Simulation summary

Within r2SCAN meta-GGA, TaO2 [Pbca] is found to have a percent expansion of the a axis for 1% volume expansion of 0.48, a per cent change in b-axis length for a unit-cell volume change of 1 per cent of 0.24 and a Δc/c (%) per 1% ΔV/V of 0.28.

SrN2 [I4/mmm] was studied in r2SCAN meta-GGA, where its average linear TEC at T = 100 K equals 9.8 10⁻⁶/K, its average linear TEC at T = 200 K equals 16.0 10⁻⁶/K, its average linear TEC at T = 300 K equals 17.9 10⁻⁶/K, its average linear TEC at T = 400 K equals 18.6 10⁻⁶/K, its average linear TEC at T = 500 K equals 19.0 10⁻⁶/K and its average linear TEC at T = 700 K equals 19.2 10⁻⁶/K.